First-principles data

calcium-ferrite-type CaGa2O4 (Pnma); PBE0; electronic band gap at the PBE0 level 5.81 eV
Na2Th8(CN2)5N8 (R-3m); PBE0; electronic band gap at the PBE0 level 3.60 eV
GdBi31O16Se32 (P4mm); PBE0; electronic band gap at the PBE0 level 1.63 eV
GdBi6Ge5SbTe14 (Cm); PBE0; electronic band gap at the PBE0 level 1.70 eV